DFT results

Task: estimate the r²SCAN result for the (11-20) surface of wurtzite BP (space group P63mc) (4.7 Å film).
Answer: specific surface energy 1.84 J m-2

Task: estimate the WC result for Ir substituting for Pt in Pt2B (space group P63/mmc) (25% Ir).
Answer: electronic DOS in a window of about ±0.4 eV centered on the Fermi energy 0.501 states/eV per atom

Task: estimate the PET-MAD-S 1.6 (machine-learned potential) result for a 2D sheet of NbWS<sub>4</sub> (space group Pmmn) (1L nanosheet) (remark: doubtful: it includes the strain energy of another functional's geometry).
Answer: E<sub>f</sub> -1.08 eV atom⁻¹

Task: estimate the r²SCAN result for a hcp Ru(10-10) slab (space group P6<sub>3</sub>/mmc) (14.0 Å thick).
Answer: electronic DOS in a window of about ±0.2 eV centered on the Fermi energy 1.180 states/eV per atom

Task: estimate the PET-OMAD-S+D3(BJ) (machine-learned potential) result for InGaAlN<sub>3</sub> (space group P2<sub>1</sub>).
Answer: bulk elastic modulus 175 GPa

Task: estimate the rSCAN result for an orthorhombic WP(100) slab (14.2 Å thick).
Answer: electron work function 5.05 eV

Q: What does GGA-PBEsol give for InScN2 (space group Pna21)?
A: The volume per atom is 14.7 Å³ per atom.

Q: What does vdW-DF-C09 give for Ga3Al2As5 (space group R3m)?
A: The calculated direct band gap is 0.552 eV.
In the lab, Al0.40Ga0.60As (alloy, F-43m) shows a band gap of 1.92 eV (film, 296 K, band-edge photoluminescence peak energy, composition by AES).

Task: estimate the SevenNet-0 (machine-learned potential) result for an AgGaO<sub>2</sub>(11-20) slab (space group P3m1) (4.7 Å thick).
Answer: specific surface energy 0.16 J m-2

Task: estimate the MS2 result for a neutral vacancy on the Ti sublattice (VTi) (site 2 of 3) in Ti<sub>3</sub>TaAl<sub>8</sub> (space group Imm2) (24-atom supercell, referenced to the pure elements) (remark: doubtful: it includes the strain energy of another functional's geometry).
Answer: ΔE<sub>f</sub> 2.15 eV

Q: What does GGA-PBE give for the (001) surface of VO<sub>2</sub>(R) (5.7 Å thick)?
A: The electron work function is 4.86 eV.
In the lab, VO2 (P21/c) shows a work function of 4.81 eV.

Q: What does GGA-PBE give for In<sub>2</sub>SiGeO<sub>7</sub> (space group Cm) (remark: doubtful)?
A: The hole eff. mass (directional harmonic avg.) is 1.669 m_0.